Calculated properties

Formula  Symmetry  Case  Method  Remark  Result
polar orthorhombic Hf0.5Zr0.5O2 with C substituting for 6.25% of the cations  -  0 GPa, one Hf15Zr15C2O64 quasirandom supercell, spatially uniform +P to −P switching, cross-plane oxygen motion through Pbcm  DFT-PBEsol  not checked against measurements  polarisation switching barrier 209.3 meV per formula unit; energy offset of the reversed-polarization state from the starting state, without dopant migration -1.4 meV per formula unit; P_s along c (ΔP/2) 71.4 μC cm⁻²
the gas-phase dissociation SiMeF → SiF + CH3  -  -  ωB97M-V//ωB97X-D3(BJ)  not checked against measurements  bond dissociation energy D_0 3.28 eV
alpha-Al2O3  R-3c  F on O's site next to interstitial H, charge +1, spin 1/2, about C1 symmetry, nucleus: O with 4 Al at 1.87 to 1.97 Å and 1 H at 2.06 Å, 2.06 Å from the atom with the most spin  DD-PBE0 on HSE06 geometries  this charge is never the stable one  ¹⁷O hyperfine coupling (A_xx + A_yy + A_zz)/3 -36.3 MHz; anisotropic ¹⁷O hyperfine coupling constant b (A∥ = a + 2b) -8.63 MHz; ¹⁷O C_Q 2.25 MHz; Voronoi spin population of the atom 0.046 electrons
Si in place of one Cu atom 2.1 Å below the Cu(111) surface  -  -  rev-vdW-DF2  this method missed its lab check on pure metals  substitution energy of Si for Cu relative to bulk Si and bulk Cu -0.18 eV; E_segr from a like site at 4.1 Å depth to this site (negative if exothermic) 0.07 eV
Al(CH3)2 adsorbed on θ-CuAl2(001) with Al termination  -  -  r2SCAN+rVV10//rev-vdW-DF2  the same calculation in rev-vdW-DF2 missed its lab check  formation energy w.r.t. Al(s) + CH4(g) + H2(g) 0.75 eV
glassy InGaZnO4  -  O atom (bonded to 1 In, 1 Ga and 2 Zn; 2.34 Å from the defect) at interstitial H (charge -1; as H on metal; nearest metals Zn at 1.6 Å, Zn at 1.8 Å, Ga at 2.6 Å, Zn at 2.7 Å and In at 3.2 Å)  DFT-r2SCAN  such values missed their lab check; a learned potential made the glass; usually not the lowest form at this charge  C_Q(¹⁷O) -3.00 MHz; EFG tensor asymmetry 0.37
In-Zn-O in the amorphous phase (In:Zn at. ratio 2:1)  -  Zn atom (neighbours O at 2.04, 2.04, 2.07 and 2.20 Å; H at 1.72 Å; nearest metal Zn at 2.86 Å; 1.72 Å from the defect) at an O vacancy holding two H (charge +2; as one H on metal and a hydroxyl; the missing O was bonded to 2 In and 2 Zn; nearest metals In at 2.0 Å, Zn at 2.1 Å, In at 2.7 Å, Zn at 3.3 Å and Zn at 3.4 Å)  HSE06 ΔSCF on r2SCAN geometries  not checked against measurements; a learned potential made the glass; without the cell's charged background, about 0.2 eV higher per unit of positive charge  ΔE_B(Zn 2p) with respect to the pristine-film Zn average -0.02 eV
monoclinic HfO2  -  F interstitial paired with the H interstitial (F(i)–H(i)), charge +1, spin 1/2, about C1 symmetry, nucleus: O with 1 F at 2.12 Å, 3 Hf at 2.17 to 2.22 Å and 1 O at 2.23 Å, with the most spin  DFT-HSE06  -  ¹⁷O A-tensor eigenvalue of smallest magnitude 49.0 MHz; principal component of A(¹⁷O) with the second-largest magnitude 49.4 MHz; oxygen-17 hyperfine interaction tensor eigenvalue farthest from zero -296 MHz; core spin-polarisation contribution to A_iso(¹⁷O) 98.6 MHz
CH3OH/CoSi2(111) (Si-terminated)  -  -  rev-vdW-DF2  this method missed its lab check on binding energies  harmonic free energy of adsorption at 10 Pa and 200 °C 0.63 eV; harmonic free energy of adsorption at 10 Pa and 300 °C 0.86 eV; harmonic free energy of adsorption at 10 Pa and 400 °C 1.09 eV
intermediate in the aqueous cleavage of the Si-O bond of Si(OH)3-OSiH3 (a cluster model of SiO2) by water  -  2 further explicit waters, in pure water, associative path; at this point: adduct  B3LYP-D4/C-PCM  -  internuclear distance of the scissile Si–O bond to the leaving group 1.698 angstrom
reaction RuCl* → Ru* + Cl* on Al-terminated RuAl(100) precovered with 5.6 CH3 per nm²  -  periodic surface cell of 1.07 square nanometres  rev-vdW-DF2  this method missed its lab check on clean surfaces' barriers  intrinsic activation energy of the surface step, from the adsorbed reactant 0.07 eV; reverse activation barrier from the separately adsorbed products 0.28 eV; ΔE_a,app (covered − clean), with gas-phase reference states -0.06 eV
gaseous CrF2⁺  -  quartet, cation of: chromium difluoride  ωB97X-D3(BJ)  -  Hirshfeld partial charge on chromium 1.31 e; net charge on each F atom from Hirshfeld population analysis -0.16 e; Hirshfeld spin population ρ_spin(Cr) 2.92; Hirshfeld atomic spin population of each F 0.04
Al/Rh-terminated RhAl(110) with adsorbed CH3CH2CH2C  -  -  rev-vdW-DF2  this method missed its lab check  formation energy relative to CH4(g) and H2(g) 3.30 eV
the gas-phase dissociative electron attachment e⁻ + ReS3 → ReS2⁻ + S  -  -  B2GP-PLYP-D3(BJ)//ωB97X-D3(BJ)  not checked against measurements; spin-contaminated  thermodynamic energy threshold E_thr at 0 K 2.68 eV
tetragonal Mo1 Si2  #139  C11b structure, (001)[100] shear, all other stress components relaxed  RPBE  -  true (Cauchy) shear stress when sheared by 21% 32.1 GPa; true (Cauchy) shear stress when sheared by 23.4% 33.0 GPa; true (Cauchy) shear stress when sheared by 24.5% 33.0 GPa; true (Cauchy) shear stress when sheared by 25.4% 32.5 GPa; true (Cauchy) shear stress when sheared by 26.2% 31.5 GPa; true (Cauchy) shear stress when sheared by 28% 27.9 GPa
gaseous ScOF⁺  -  doublet, cation of: fluorooxoscandium  ωB97X-D3(BJ)  -  harmonic normal-mode frequency no. 1 of 3 counted from the lowest 159 cm⁻¹; harmonic normal-mode frequency no. 2 of 3 counted from the lowest 750 cm⁻¹; harmonic normal-mode frequency no. 3 of 3 counted from the lowest 806 cm⁻¹